* TiVSn₂S₈ (space group C2/m, #12): r2SCAN net magnetic moment μ 0.10 μB/atom
* CdGa2S4 (space group Fd-3m): HSE06 computed direct band gap 2.788 eV [experimental value: CdGa2S4 (thiogallate, I-4): smallest direct gap 3.25 eV (300 K, forbidden transition, optical)]
* Fe2PtPd3Ni2 (space group Pmm2): PW91 (remark: doubtful: it includes the strain energy of another functional's geometry) ΔE_f -0.07 eV atom⁻¹
* In3Te4 (space group R-3m): vdW-DF-cx computed energy band gap 0.00 eV
* BAlNP (space group R3m, #160), (0001) plane strained biaxially by +2%, remaining dimensions unchanged: PBEsol strain energy 12.15 meV atom⁻¹, avg. in-plane stress (+ = tension) 8.287 GPa
* ordered CoGe₀.₄Si₀.₆ (space group P4/mmm, #123), external pressure of 8 GPa: PET-OMat-S (machine-learned potential) volume 11.0 A^3/atom
* In₂Ga₂As₃Sb (space group R3m, #160), -0.75% strain applied along the [0001] axis: GFN1-xTB (tight binding) strain energy 0.370 meV atom⁻¹, tension-positive uniaxial stress -0.578 GPa
* chalcopyrite CuGaSe2 (space group I-42d), -1.5% biaxial strain in the (001) plane: PBE frequency of the lowest Γ-point optical mode (negative values denote imaginary frequencies) 62.45 cm^-1
* Sb₆SeTe₈ (space group Cm, #8): PBE+D3(BJ) unit-cell edge length a 22.05 Å, cell parameter along the b axis 4.244 Å, lattice constant c 10.21 Å, mass density 6.551 g/cc, mean nearest-neighbor separation 2.988 Å, conventional unit-cell parameter β 103.8 degrees
* elpasolite dipotassium sodium hexafluoroaluminate, biaxially strained by -1% in the (111) plane: PBEsol static dielectric constant ε_0 7.1
* Fe₂Co₃Au₃ (space group Pmmm, #47), external pressure of 16 GPa: PW91 net magnetic moment μ 1.35 μB/atom
* BiI (bismuth monoiodide) (space group F4̄3m, #216): vdW-DF-cx (remark: doubtful: it includes the strain energy of another functional's geometry) ΔE_f 0.42 eV atom⁻¹ [experimental value: BiI (C2/m): formation enthalpy -13.33 kcal/mol (298 K)]
* cubic CsO4Cl (space group F-43m): PBE (remark: without LO-TO splitting) highest optical phonon frequency at Γ 1013 cm^-1
* ZrTe₂ (zirconium ditelluride) (space group P3̄m1, #164), biaxially strained by +0.75% in the (0001) plane: r2SCAN DOS within ~0.2 eV of E_F 0.260 states/eV per atom, mean Fermi velocity ⟨v_F⟩ 4.892 10⁵ m/s
* Sc₅InN₆ (space group C2/m, #12), biaxially strained by -0.8% in the (001) plane: MACE-MPA-0+D3(BJ) (machine-learned potential) strain energy 2.116 meV atom⁻¹, avg. in-plane stress (+ = tension) -3.785 GPa
* Ti₃Hg (space group Pm3̄m, #221): WC electronic density of states at the Fermi level N(E_F) 1.145 states/eV per atom